compound & system & theory & remark & stretched Ti-N bond length in the TS geometry (bond breaking) [angstrom] & imaginary frequency of the transition state (magnitude, rigid slab) [cm^-1] & net Bader charge of the adsorbate at the transition state [e] & zero-point vibrational energy correction to the forward reaction barrier [eV] \\
\hline
reaction Ti(N(CH3)2)4* → Ti(N(CH3)2)3* + N(CH3)2* on Si-terminated C54-TiSi2(111) precovered with 8.8 Si per nm² & lateral cell area: 1.82 nm² & rev-vdW-DF2 & the barrier may be far too high, as the path may not begin at the reactant's lowest pose; the search may have missed a lower arrangement of the layer & 3.07 & 95 & -0.43 & 0.02 \\